## α-cristobalite SiO2(101) with 4.9 single silanols per nm², band of the symmetric C-H stretch of CH3 bonded to Si (2 modes per cell) at the reacting site after the step O-H* + SiMe2(NMe2)2 → O-SiMe2(NMe2)* + HNMe2, 1.6 nm² cell
r²SCAN+rVV10 results
remark: not checked against measurements; the product may have lower forms
infrared intensity I_⊥ (per cell, field perpendicular to the surface plane): 3.2 km/mol

## (110)-oriented silicon with hydrogen surface termination outside the reaction site, band of the bend of SiH bonded to two Cl and Si (the higher in wavenumber of 2 such; one mode per cell) at the reacting site after the step SiH2Cl2(g) → SiHCl2* + H* (at two bonded surface atoms (bare Si and bare Si)), A_cell = 1.3 nm²
r²SCAN+rVV10 results
remark: not checked against measurements; this method's intensities are noisy on Si and Ge, and weak ones by twofold or more; the product may have lower forms
infrared intensity I_⊥ (per cell, field perpendicular to the surface plane): 0.2 km/mol

## NH2/H-terminated AlN(10-10) (one NH2 on each surface Al, one H on each surface N), band of the antisymmetric C-H stretch of CH3 bonded to N (the lower in wavenumber of 2 such; one mode per cell) at the reacting site after the step N-H* + Hf(NEtMe)4 → N-Hf(NEtMe)3* + HNEtMe, A_cell = 0.9 nm²
r²SCAN+rVV10 results
remark: not checked against measurements; noisy force constants; the product may have lower forms
infrared intensity I_⊥ (per cell, field perpendicular to the surface plane): 15 km/mol

## hydroxylated α-Al2O3(0001), with 15.3 bridging OH per nm², band of the bend of OH bonded to two Al (the highest in wavenumber of 3 such; 8 modes per cell) at the reacting site before the step O-H* + MoOCl4 → O-MoOCl3* + HCl, 1.4 nm² cell
rev-vdW-DF2 results
remark: not checked against measurements; less sure, as it couples to atoms that were held
infrared intensity I_⊥ (per cell, field perpendicular to the surface plane): 48 km/mol

## bare (0001) surface of β-Si3N4, band of the wag of CH2 bonded to C and N (2 modes per cell) at the reacting site after the step Hf(NEtMe)4 → Hf(NEtMe)3* + NEtMe*, A_cell = 1.5 nm²
GGA-PBEsol results
remark: not checked against measurements; the product may have lower forms; rough, from few k-points
integrated IR absorption intensity per cell, summed over both in-plane polarisations: 11 km/mol

## H-covered Ge(001)-2×1, with its top layer of Si, band of the antisymmetric stretch of H bonded to two Si (one mode per cell) at the reacting site after the step H* + H* → H2(g) (with both atoms from the first of two neighbouring top atoms that aren't dimerised (SiH-H and SiH-H); each site atom also has an outer H), A_cell = 2.6 nm²
r²SCAN+rVV10 results
remark: not checked against measurements; this method's intensities are noisy on Si and Ge, and weak ones by twofold or more; the product may have lower forms
infrared intensity I_⊥ (per cell, field perpendicular to the surface plane): 2.0 km/mol